Simulation summary

* Tl in Cu at 230 °C and −1.5 GPa: PBEsol energies in the five-frequency model (remark: positive pressure is hydrostatic tension) diffusion activation energy Q_solute 1.84 eV
* Sn solute in Cu at T = 425 °C: PBEsol energies in the five-frequency model diffusion activation energy Q_solute 1.80 eV